Simulation summary

1. Al1 Cu1 Ra2 S4 (Fddd): hybrid DFT (HSE06) theoretical smallest direct band-gap energy E<sub>g</sub>,dir 3.28 eV, density 5.35 g/cc, energy relative to competing phases 27 meV atom⁻¹
2. Na1 Rh1 Tl2 (Cmcm): DFT (r2SCAN) E<sub>form</sub> -0.1 eV per atom